{"formula": "Ba4 P2 Sb1", "sg": "I-42d, #122", "xc": "r2SCAN+rVV10", "Bader partial charge averaged over Ba sites [e]": 1.27, "Bader partial charge averaged over Sb sites [e]": -1.59, "Bader partial charge averaged over P sites [e]": -1.75}
{"formula": "Mg3RhGa3 intermetallic", "sg": "C2/m, #12", "xc": "DFT (r2SCAN)", "optical absorption per unit volume of a small spherical particle in water between 400 and 700 nm [μm²/μm³]": 14, "optical absorption per unit volume of a small spherical particle in water between 700 and 1350 nm [μm²/μm³]": 3.7}
{"formula": "silver zinc chloride AgZnCl3", "sg": "C2/c, #15", "xc": "r2SCAN+rVV10", "ΔHf [eV per atom]": -1.11}
{"formula": "C4H14N12O2", "sg": "P2_1/c, #14", "xc": "r2SCAN+rVV10", "ΔHf [eV per atom]": -0.15}